A free-standing 1.73 nm thick (100) film of cubic nickel (Ni) in Fm-3m (10-atomic-layer-thick film) was studied in PBEsol, where its relaxed d_1,2 (top layer = 1) equals 1.671 Å, its relaxed d_2,3 (top layer = 1) equals 1.745 Å and its relaxed d_3,4 (top layer = 1) equals 1.738 Å. Within r2SCAN, a free-standing 1.2 nm thick (10-10) film of hexagonal Al3Ir in P6_3/mmc (10 atomic layers, symmetric Al termination) (remark: partly reconstructed from the ideal cut) is found to have a relaxed d_1,2 (top layer = 1) of 1.247 Å, a relaxed d_2,3 (top layer = 1) of 1.210 Å and a relaxed d_3,4 (top layer = 1) of 1.283 Å. A free-standing 1.12 nm thick (110) film of Mo3Si in Pm-3n (13 atomic layers, both faces Si-terminated) was studied in r2SCAN, where its relaxed d_1,2 (top layer = 1) equals 0.554 Å, its relaxed d_2,3 (top layer = 1) equals 0.957 Å and its relaxed d_3,4 (top layer = 1) equals 0.849 Å. Within r2SCAN, a free-standing 2.95 nm thick (001) film of tetragonal niobium monoarsenide (NbAs) in I4_1md (20 atomic planes, different top and bottom terminations (top: Nb), ordered array of 8.3 F adatoms per nm² on the upper surface) is found to have a relaxed d_1,2 (top layer = 1) of 1.009 Å, a relaxed d_2,3 (top layer = 1) of 1.952 Å and a relaxed d_3,4 (top layer = 1) of 0.982 Å.